cubic CaNiO2 (Fd-3m), start: HSE06; G0W0 from HSE06; HSE06+G0W0 band gap 5.59 eV; minimum spin-conserving direct band gap (HSE06+G0W0) 5.90 eV; energy separation between spin-up and spin-down conduction band minima from one-shot GW on HSE06 0.17 eV; exchange splitting of the valence band maximum from G0W0 on top of HSE06 0.12 eV